According to r2SCAN+rVV10, BaAgPS4 (I-4) has an in-plane electron effective mass m*ab of 3.1 mₑ and a me* along c of 2.2 mₑ. At the r²SCAN level, Zr6NbPd5 (Immm) shows a ⟨q_Bader⟩(Zr) of 1.38 e, a ⟨q_Bader⟩(Nb) of -0.70 e and a ⟨q_Bader⟩(Pd) of -1.51 e. According to r2SCAN+U, K2ZnPu3O12 (P-1) has a spin splitting between the valence band edges of 0.33 eV and an opposite-spin conduction band edge above the CBM of 0.17 eV. According to r2SCAN+rVV10, Nd2(C2O4)3·6H2O (P-1) has an effective mass of electrons of 14.00 mₑ.